{"compound": "S adatom on clean TiN(100)", "system": "adsorbate density 0.86 nm^-2", "method": "r²SCAN+rVV10", "remark": "a bond of the surface opens", "shortest adsorbate–surface S–Ti distance [Å]": 2.14}